Computed values

Si, H–Au complex (Hᵢ–Au_Si), charge -1, spin 1/2, about C1 symmetry, nucleus: Si with 3 Si at 2.32 to 2.35 Å, 1 Au at 2.45 Å and 1 H at 2.62 Å, with the most spin | hybrid DFT (HSE06) (remark: the isotropic part lacks core polarization) | smallest-magnitude principal value of the ²⁹Si hyperfine tensor: -83.0 MHz | middle principal silicon-29 HFC value by magnitude: -84.2 MHz | ²⁹Si principal hyperfine coupling constant of largest magnitude: -165 MHz